* tetragonal double perovskite Sr2GaSbO6(100) slab, 2 O termination above Sr2GaSbO2, from the bulk band edges: HSE06 conduction band minimum below the vacuum level 4.56 eV
* tetragonal iron trialuminide(111) slab [P42/mnm, #136], Al termination above 2 Al, from the bulk band edges: r2SCAN conduction band minimum below the vacuum level 4.21 eV
* monoclinic lanthanum copper magnesium selenide (LaCuMgSe3) [P21/m, #11], (001) surface plane, Se termination above MgSe, from the bulk band edges: r2SCAN conduction band minimum below the vacuum level 4.10 eV
* monoclinic KPrSiS4(10-4) slab [P21, #4], K (out of K2Pr2Si2) termination above S, half a layer of K2Pr2Si2, 2 S, S, S, S, 2 S, KPr2Si2 (out of K2Pr2Si2) and 2 S, from the bulk band edges: HSE06 (remark: 4f levels left out) conduction band minimum below the vacuum level 1.11 eV
* TaBO4 [I41/amd], (101) surface, ending in BO over O, from the bulk band edges: r2SCAN conduction band minimum below the vacuum level 3.31 eV
* monoclinic calcium niobium fluoride (CaNbF7) [P21/m, #11], (010) surface plane, F termination above F and CaNbF3, from the bulk band edges: HSE06 conduction band minimum below the vacuum level 4.51 eV
* delafossite copper(I) gallium oxide(01-12) slab, O termination above CuGa, from the bulk band edges: r2SCAN conduction band minimum below the vacuum level 3.78 eV
* monoclinic Na2CaP2S6·8H2O(10-1) slab [C2/c, #15], 4 H termination above S, from the bulk band edges: r2SCAN+rVV10 conduction band minimum below the vacuum level 2.01 eV